Computed values

Compound & System & Method & Remark & Result \\
\hline
freestanding (001)-oriented ZrO2 thin film 8 cation layers thick, cut from the ferroelectric orthorhombic Pca2_1 phase & P ∥ c, F⁻(ads) on the P+ face and substitutional F_O on the P− face, 1 of each per 27 Å² cell & r2SCAN+rVV10 & not checked against measurements & average bond length d_avg of O coordinated to 4 metal atoms at the surface with positive polarization charge 2.20 angstrom; ⟨q_Bader⟩ of O_4c at the positive polar surface -1.36 e \\
freestanding 6-cation-layer (001) slab cleaved from bulk C2/m β-Ga2O3 & indexed on a 12.2 × 3.0 × 5.8 Å cell, 2×1 cell, with 1 × (O replaced by 2 Cl) on each face per 37 Å² cell & r2SCAN+rVV10 & not checked against measurements & mean surface M–(μ_4-O) bond distance 2.01 angstrom; average Bader charge of 4-fold coordinated surface O -1.31 e \\
a free-standing (100) film of 6 cation layers cut from polar orthorhombic (Pca21) HfO2 & polar axis c, with 1 × (O replaced by NH) on each face per 25 Å² cell & r2SCAN+rVV10 & not checked against measurements & mean surface M–(μ_4-O) bond distance 2.20 angstrom; average Bader charge of 4-fold coordinated surface O -1.34 e \\
unsupported (101) nanosheet comprising 5 cationic layers of t-Hf0.5Zr0.5O2 (P42/nmc) & Miller indices referred to a 3.6 × 3.6 × 5.2 Å cell, alternating Hf and Zr planes, 2 O each replaced by 2 F per surface per 45 Å² cell & r2SCAN+rVV10 & not checked against measurements & ⟨d_M–O⟩ for μ_4-O at the lower-E_vac surface 2.25 angstrom; average net charge from Bader partitioning for oxygen bonded to 4 cations at the surface with the lower vacuum energy level -1.34 e \\